Calculated properties

- Si, Pt-S pair (Pt_Si–S_Si), C1-symmetric defect with net charge -2: RPBE at r2SCAN's lattice mean distance from S to 2 Si neighbours (for the defect's S, 64-site cell, one k-point) 2.129 Å